Calculated properties

Compound	Space group	System	Method	Remark	Result
amorphous ternary oxide containing indium and zinc in a mole ratio of 1 to 3	-	Zn atom (bonded to 5 O; 3.75 Å from the defect) at interstitial H (charge -1; as H on metal; nearest metals Zn at 1.6 Å, Zn at 1.7 Å, Zn at 2.0 Å, Zn at 2.6 Å and Zn at 3.4 Å)	LAK on r2SCAN geometries	such values missed their lab check; a learned potential made the glass; usually not the lowest form at this charge; the sign means little, as η is near 1	zinc-67 quadrupolar coupling C_Q -17.1 MHz
gaseous TaF2(NH2)	-	name: amidodifluorotantalum	binary-encounter-Bethe (BEB) theory on G0W0 levels//ωB97X-D3(BJ)	not checked against measurements	maximum total ionisation cross section by electron impact 10.4 Å²; E(σ_max) for electron-impact ionization 82 eV
borophosphosilicate glass with a 3:2:14 molar ratio of boron to phosphorus to silicon (model composition Si28B6P4O75)	-	reaction Si-O + HCl → Si-Cl + H-O of one molecule with one Si-O bond, at one 1.6 Å bond picked for a low product, with the attacked Si bonded to 4 O, and the leaving O to 1 B and 1 Si at an angle of 140° to the bond	r2SCAN+rVV10	this method missed its lab check on reaction energies; the glass is a bond-switching model	ΔG of reaction at 25 °C, 1 bar per gas 0.30 eV; ΔG of reaction at 400 °C, 1 bar per gas 0.89 eV; ΔG of reaction at 900 °C, 1 bar per gas 1.66 eV
hafnium	P6_3/mmc	Au solute	PBEsol on r2SCAN geometries	the same calculation in r2SCAN missed its lab check on differences between solutes	activation energy for vacancy-mediated diffusion at equilibrium, referenced to the most stable site 3.08 eV
amorphous In-Ga-Zn oxide (In:Ga:Zn = 1:4:1)	-	Ga atom (bonded to 5 O; 3.70 Å from the defect) at an O vacancy with one H 3.1 Å away (charge -1; as H on metal; the missing O was bonded to 3 Ga; the metals nearest to the vacant site are Ga at 1.6 Å, Ga at 2.3 Å, Ga at 2.6 Å, Ga at 3.0 Å and Zn at 3.2 Å)	HSE06 on r2SCAN geometries	such values missed their lab check; a learned potential made the glass; it may ionize in a larger cell; metals trap two of the electrons, and in HSE06 such forms are almost never as stable as charge +1; includes a lasting rearrangement of the glass	⁷¹Ga NMR quadrupolar coupling parameter C_Q 14.5 MHz
Co(CH2CHCH2)(CO)3* + H* → Co(CO)3* + CH3CHCH2* reaction on Co/Si-terminated CoSi(100) predosed to 15.4 H per nm²	-	1.56 nm² cell	r2SCAN+rVV10//rev-vdW-DF2	the same calculation in rev-vdW-DF2 missed its lab check on clean surfaces' barriers; the clean surface's value is doubtful; the barrier may be too low, as DFT didn't follow the whole path; only an estimate, as no saddle converged; the slab's lower magnetic state isn't used; the clean surface's cell may differ in width; further bonds break past the saddle; it binds differently on the clean surface	transition-state destabilisation relative to the clean surface, both energies referenced to the gas (positive = less stable) 1.71 eV
bare wurtzite ZnO(10-10)	-	surface Zn atom (bonded to 3 O, and to O of the adsorbate; level with the adsorbate-free surface's top heavy atom; Zn-O 1.90 to 1.99 Å, Zn-adsorbate O 1.98 Å) beside reacted HCOOH (split into CHO2 (on Zn) and H (on O)), coverage 0.75 per nm²	PBEsol ΔSCF on r2SCAN+rVV10 geometries	other products may be lower	Zn 2p3/2 CLS relative to the substrate component 0.06 eV
silicon	-	nickel interstitial defect adjacent to selenium at a substitutional site, charge +1, spin 1/2, about Cs symmetry, nucleus: Ni with 5 Si at 2.31 to 2.41 Å and 1 Se at 2.43 Å, part of the defect, 4.6 Å from the atom with the most spin	r2SCAN on HSE06 geometries	probably depends on the cell's size	net spin within the atom's Voronoi cell 0.073 electrons
Ta	Im-3m	randomly placed Ge atoms on Ta sites, 6.0 per 100 lattice sites	LDA on PBEsol geometries	-	Fermi-level DOS per atom 1.1 states/(eV atom)
amorphous In-Ga-Zn-O (In:Ga:Zn = 1:1:2)	-	Zn atom (bonded to 4 O; 3.77 Å from the defect) at an O vacancy (charge +2; the missing O was bonded to 1 Ga and 2 Zn; nearest metals Zn at 2.4 Å, Zn at 2.5 Å, Ga at 3.0 Å, Zn at 3.1 Å and Ga at 3.3 Å)	LAK on r2SCAN geometries	such values missed their lab check; a learned potential made the glass	zinc-67 quadrupolar coupling C_Q -24.1 MHz
amorphous In-Ga-Zn-O (In:Ga:Zn = 3:1:1)	-	O atom (bonded to 2 In, 1 Ga and 1 Zn; 2.88 Å from the defect) at an O vacancy (charge +2; the missing O was bonded to 3 In and 1 Zn; nearest metals Zn at 2.1 Å, In at 2.3 Å, In at 2.4 Å, In at 2.6 Å and Ga at 3.8 Å)	LAK on r2SCAN geometries	such values missed their lab check; a learned potential made the glass	¹⁷O NMR quadrupolar coupling parameter C_Q 3.14 MHz
copper	Fm-3m	ordered alloy with Si substituting for 1 of 16 Cu atoms, neutral Cu15Si cell of symmetry Im-3m, in tension along [110], other stresses relaxed	r²SCAN	not checked against measurements; earlier instabilities weren't tested	ideal tensile strength (first maximum of the true stress) 5.05 GPa; critical engineering strain εc at peak tensile stress 6.9 %; change in ideal tensile strength relative to the pure host -7.0 %
gaseous NbCl4(NCO)	-	name: tetrachloro(isocyanato)niobium	binary-encounter-Bethe (BEB) theory on G0W0 levels//ωB97X-D3(BJ)	not checked against measurements	total ionization cross section at an incident electron energy of 12 eV 0.226 Å²; total ionization cross section at an incident electron energy of 15 eV 2.60 Å²; total ionization cross section at an incident electron energy of 20 eV 7.84 Å²; total ionization cross section at an incident electron energy of 30 eV 15.0 Å²; total ionization cross section at an incident electron energy of 50 eV 20.9 Å²; total ionization cross section at an incident electron energy of 70 eV 22.1 Å²
gaseous SiCl3(OAc)	-	name: (acetato)trichlorosilane	binary-encounter-Bethe (BEB) theory on G0W0 levels//ωB97X-D3(BJ)	not checked against measurements	⟨σ_ion v⟩ for Maxwellian electrons at kT_e = 2 eV 2.2e-16 m³/s; ⟨σ_ion v⟩ for Maxwellian electrons at kT_e = 3 eV 2.5e-15 m³/s; ⟨σ_ion v⟩ for Maxwellian electrons at kT_e = 5 eV 2e-14 m³/s; ⟨σ_ion v⟩ for Maxwellian electrons at kT_e = 10 eV 1.2e-13 m³/s
first-order saddle point on the gas-phase protolysis pathway from SiHClI2 + HI to SiHI3 + HCl	-	singlet path	ωB97X-D3(BJ)	-	magnitude of the imaginary wavenumber 308 1/cm; q_Hirshfeld (first reactant fragment) 0.07 e
tetragonal MoSi2(110)/β-Si3N4(0001) coincidence interface with Ru substituting for Mo	-	substituting on the most compressed Mo site, one solute atom per 0.53 nm², matched at 3:1 surface cells, rotated by 29.9°, Si3N4 strained by 3.1% and 2.8%	r²SCAN	not checked against measurements; an idealized interface, with no sites tried inside the Si3N4	segregation energy relative to a substitutional site in bulk MoSi2 (negative = favorable segregation) -2.40 eV
polar o-ZrO2 co-doped on the cation sublattice with Sc (6.25%) and Mo (3.12%)	-	stress-free, one quasi-random Zr29Sc2MoO64 cell	r2SCAN+rVV10	-	average QTAIM atomic charge of Sc 2.13 e; average QTAIM atomic charge of Mo 2.85 e
ZrN(100) surface carrying 7.2 adsorbed fluorine atoms per nm², with no adsorbates beforehand	-	reaction 1/2 F2(g) → F(surface), 0.84 nm² cell	r2SCAN+rVV10	not checked against measurements	mean ΔE_rxn from zero up to this coverage -4.99 eV; coverage-averaged reaction energy, 4.8 nm⁻² → this coverage -4.66 eV
low-cristobalite SiO2(101) (single-silanol coverage: 4.9 nm⁻²)	-	band of the N-Si stretch of SiH bonded to two N and O (mixed with the symmetric N-C stretch of CH3 bonded to N; one mode per cell) at the reacting site after the step Hf-O-H* + SiH(NMe2)3 → Hf-O-SiH(NMe2)2* + HNMe2 (earlier: HfCl4 binds at O-H and loses Cl as HCl, then H2O replaces the grafted group's Cl with OH, releasing HCl (three times)), 1.6 nm² cell	GGA-PBEsol	not checked against measurements; the product may have lower forms; rough, from few k-points	sum of the two in-plane components of the infrared intensity per cell 89 km/mol
solid C3H9B3Cl9N3Si3 (SMILES Cl[Si](Cl)(Cl)CB1NB(C[Si](Cl)(Cl)Cl)NB(C[Si](Cl)(Cl)Cl)N1)	-	molecular crystal, space group R3c, 2 formula units per primitive cell	rev-vdW-DF2	this method missed its lab check on differences between like compounds; melting and decomposition are ignored; this functional's sublimation energies depend on the pseudopotentials	log10(p_vap/Pa) at 25 °C -8.0; log10(p_vap/Pa) at 150 °C -0.2; log10(p_vap/Pa) at 200 °C 1.8; log10(p_vap/Pa) at 250 °C 3.3; sublimation point at 1 Torr 484 K
Si dangling bond (backed by three O) with added H near the interface of SiO2 on Si(001) under 1.5% biaxial tension	-	3.6 Å into the amorphous SiO2 from interface 2	HSE	one site in one model; a lower structure may be missing; this method missed its lab check	detachment energy of hydrogen as a free atom, with the charge state staying at 0 4.22 eV; dissociation energy to release a free H atom with the Fermi level at the VBM of Si (positive if bound) 4.22 eV; BE relative to gas-phase atomic H (EF = (EC + EV)/2 of Si, positive = favorable binding) 4.22 eV; Eb vs. free H atom (EF = EC of Si, positive if bound) 4.22 eV
amorphous ternary oxide containing gallium and zinc in a mole ratio of 5 to 1	-	O atom (bonded to 3 Ga; 3.82 Å from the defect) at interstitial H (charge -1; as H on metal; nearest metals Zn at 1.6 Å, Ga at 1.7 Å, Ga at 3.0 Å, Ga at 3.1 Å and Ga at 3.6 Å)	r²SCAN	not checked against measurements; a learned potential made the glass; usually not the lowest form at this charge; without the cell's charged background, about 0.2 eV higher per unit of positive charge; with the core hole its sign may differ	O 1s XPS binding energy shift (initial-state approximation) referenced to the mean of all O sites in the defect-free film 0.63 eV; initial-state oxygen 1s core-electron binding energy minus that of the same atom without the defect 0.01 eV
platinum	Fm-3m	Ta_Pt at the 60° 1/2⟨110⟩ dislocation, Burgers vector 1/2⟨110⟩, line along ⟨110⟩, glide plane (111), one defect per 8.3 Å of line	GGA-PBEsol	the same calculation in r2SCAN missed its lab check in other metals	segregation energy to the dislocation, sign chosen so that positive means attraction 0.12 eV
2×1-reconstructed Si0.5Ge0.5(100) surface, one Cl per dimer atom	-	etch step H(g) → H (on the site's own Ge), with the surface's Ge-Si and Ge-Cl parted, and Si-Cl formed (the first reaction of H• near the Ge-Si back bond of (*Si)GeCl3; once the site has reacted with 2 Cl2), at a site where one Ge atom starts bonded to Cl at 2.17, Cl at 2.17, Cl at 2.17, Si at 2.52 Å, 1.22 nm² cell	RPBE//r2SCAN+rVV10	r2SCAN+rVV10 missed its lab check on barriers; another bond may react more easily; includes the strain of a crowded layer; one random arrangement of the alloy; semilocal DFT tends to lower or remove radicals' barriers; the path was followed in a higher electronic state	activation energy from the adsorbed state 0.34 eV; transition-state energy relative to the separated reactants 0.43 eV; energy barrier for the back reaction 2.13 eV; effective activation energy Ea,eff (largest uphill climb from any state to a later one) 0.43 eV